Formula & Case & Functional & Remark & ⁹¹Zr Fermi contact term A$_{iso}$ [MHz] \\
\hline
m-ZrO$_{2}$ & nearest-neighbor Al$_\text{Zr}$–H$_\text{i}$ pair, charge -1, spin 1/2, about C1 symmetry, nucleus: Zr with 7 O at 2.05 to 2.30 Å, 5.79 Å from the atom with the most spin & PBEsol on HSE06 geometries & hardly checked against measurements for such a metal; this charge is never the stable one; much of the isotropic part may be the PAW potential's error; the isotropic part is numerically unsure by about 3 MHz; the orbital term is left out, and may be large; the isotropic part lacks core polarization & -6.79 \\